Simulation summary

According to PBEsol+SOC, CrMgRbF6 (space group P312, trigonal) has a net magnetic moment μ of 0.3 Bohr magnetons per atom.

At the vdW-DF level, ReSnS2Se2 (space group P-3m1) shows a net magnetic moment μ of 0.2 Bohr magnetons per atom.